Calculated properties

DD-PBE0 on HSE06 geometries run on wurtzite AlN (P63mc), Mg on Al's site next to a vacancy of N, charge +1, spin 1/2, about Cs symmetry, nucleus: Al with 4 N at 1.84 to 1.90 Å, 3.16 Å from the atom with the most spin (remark: the isotropic part lacks core polarization) finished: isotropic ²⁷Al hyperfine coupling a = 6.14 MHz, axial ²⁷Al hyperfine coupling b (A∥ = a + 2b) = 0.36 MHz
HSE06 run on sapphire (Al2O3), Zn_Al–C_Al complex, charge +1, spin 1/2, about C1 symmetry, nucleus: Al with 6 O at 1.83 to 1.99 Å, 1.83 Å from the atom with the most spin (remark: the isotropic part lacks core polarization) finished: isotropic ²⁷Al hyperfine coupling a = -25.8 MHz, axial ²⁷Al hyperfine coupling b (A∥ = a + 2b) = 1.33 MHz